Calculated properties

## VSeSH (space group Pm)
r2SCAN+rVV10 results
remark: doubtful: it includes the strain energy of another functional's geometry
VSe2H–VS2H mixing energy (R3m endmembers as reference): -0.791 meV atom⁻¹

## V2SeS3H2 (space group Pm)
LDA results
remark: doubtful: it includes the strain energy of another functional's geometry
VSe2H–VS2H mixing energy (R3m endmembers as reference): -0.710 meV atom⁻¹